Computed values

Task: estimate the r2SCAN meta-GGA result for germanium at the Σ5 (210)[001] symmetric tilt grain boundary in fcc rhodium (solute in its most stable interstitial site, area per solute 0.81 nm²) (remark: this method missed its lab check).
Answer: dopant or impurity segregation energy, bulk Rh substitutional site as zero (negative if trapped) -0.27 eV